{"compound": "Ac1 Li1 S1 Sb2", "space_group": "No. 129", "method": "r²SCAN+rVV10", "decomposition energy (negative if stable) [meV/atom]": 44}
{"compound": "Ga2 Mg1 Te4", "space_group": "No. 82", "method": "G₀W₀@r²SCAN (with r²SCAN's spin-orbit coupling added)", "calculated minimum direct band gap (G0W0+SOC) [eV]": 2.52, "calculated energy of the minimum direct gap above E_g in G₀W₀ with SO coupling [eV]": 0.20}